{"compound": "bixbyite In₂O₃", "system": "complex formed by Mg substituting for In and a vacant O site, charge state +2, total spin 1/2, In site with CN = 6 (avg. In–O 2.19 Å), point group ≈ C1", "method": "r2SCAN on HSE06 geometries", "combined contribution of all indium atoms to the net spin magnetisation [electrons]": -0.02, "combined contribution of all magnesium atoms to the net spin magnetisation [electrons]": -0.01, "combined contribution of all oxygen atoms to the net spin magnetisation [electrons]": 1.03}